hexagonal Ru(0001) deposited on hexagonal Zr(0001), coincidence cell 2 | r2SCAN+rVV10 | work of interfacial separation: 5.09 J/m2 | shortest film–substrate distance: 2.48 Å | contact potential difference: 0.762 eV
cubic ZrO2(111) deposited on antifluorite Be2C(111) | r2SCAN+rVV10 | work of interfacial separation: 0.664 J/m2 | shortest film–substrate distance: 1.73 Å | interface dipole potential step ΔV: -0.00147 eV
NaTl-type LiGa(100) deposited on orthorhombic PtGeSe(010) | r2SCAN+rVV10 (remark: this method failed a lab check: work of separation) | work of interfacial separation: 1.47 J/m2
tetragonal BaNb4O6(001) deposited on B27-TiB(001) | r2SCAN+rVV10 | work of interfacial separation: 3.10 J/m2 | shortest film–substrate distance: 1.92 Å | contact potential difference: -0.159 eV
cubic CdF2(110) deposited on rhombohedral GeTe(11-20), coincidence cell 2 | r2SCAN+rVV10 | work of interfacial separation: 0.486 J/m2 | shortest film–substrate distance: 1.96 Å | interface dipole potential step ΔV: -0.809 eV
rock-salt LaBi(100) deposited on hexagonal GaS(0001) | r2SCAN+rVV10 (remark: this method failed a lab check: work of separation) | work of interfacial separation: 0.302 J/m2
tetragonal TiAl(101) deposited on cubic ZrO2(111) | r2SCAN+rVV10 (remark: this method failed a lab check: work of separation) | work of interfacial separation: 1.77 J/m2
P4/mmm TiAl(110) on P63/mmc BaAgP(10-10) | r2SCAN+rVV10 (remark: this method failed a lab check: work of separation) | work of interfacial separation: 1.25 J/m2
tetragonal Bi2O2Te(103) deposited on tetragonal InGaP2(100) [zincblende (110)] | r2SCAN+rVV10 | work of interfacial separation: 0.711 J/m2 | shortest film–substrate distance: 1.94 Å | interface dipole potential step ΔV: -0.688 eV
cubic Ge(100) deposited on tetragonal Ca2ZnN2(001) | r2SCAN+rVV10 | work of interfacial separation: 0.844 J/m2 | shortest film–substrate distance: 1.85 Å | interface dipole potential step ΔV: 2.55 eV
monoclinic Pd7Se2(001) deposited on tetragonal CoPt(001) | r2SCAN+rVV10 | work of interfacial separation: 3.35 J/m2 | shortest film–substrate distance: 2.41 Å | contact potential difference: 0.522 eV
pyrite-type CuS2(100) deposited on orthorhombic PbZrO3(001) | r2SCAN+rVV10 (remark: this method failed a lab check: work of separation) | work of interfacial separation: 0.663 J/m2